Crystal	Symmetry	Theory	Electrons per atom (filled shells, Cu 3d)	Band centre from the Fermi level (filled shells, Cu 3d) [eV]	Electrons per atom (filled shells, Au 5d)	Band centre from the Fermi level (filled shells, Au 5d) [eV]
AuCaCu	P-6m2	r2SCAN	9.9	-2.66	9.8	-4.97